DFT results

* MFM capacitor at 0 V (ferroelectric: tetragonal P4mm PbTiO₃ (001), both electrodes: Pt (001)), 25 cation planes thick, ending in PbO, fcc Pt strained to fit the film, abrupt single-domain model, planes counted from the interface that the polarization points away from: r²SCAN+rVV10 (remark: not checked against measurements) polar cation–anion off-centring along the film normal in cation layer 13 0.46 Å, polar cation–anion off-centring along the film normal in cation layer 14 0.33 Å, polar cation–anion off-centring along the film normal in cation layer 15 0.46 Å, polar cation–anion off-centring along the film normal in cation layer 16 0.33 Å, polar cation–anion off-centring along the film normal in cation layer 17 0.46 Å, polar cation–anion off-centring along the film normal in cation layer 18 0.33 Å
* tetragonal-phase (P4mm) BaTiO₃(001) with RuO₂-terminated SrRuO₃(001) top and bottom contacts shorted together, 17 cation-containing layers counted from one interface to the other in the polarization direction, BaO facing the electrodes, film at -2% equibiaxial strain, cubic SrRuO₃ perovskite strained into registry with it, atomically abrupt, monodomain: r²SCAN+rVV10 (remark: not checked against measurements) polar cation–anion off-centring along the film normal in cation layer 13 0.13 Å, polar cation–anion off-centring along the film normal in cation layer 14 0.15 Å, polar cation–anion off-centring along the film normal in cation layer 15 0.13 Å, polar cation–anion off-centring along the film normal in cation layer 16 0.14 Å, polar cation–anion off-centring along the film normal in cation layer 17 0.15 Å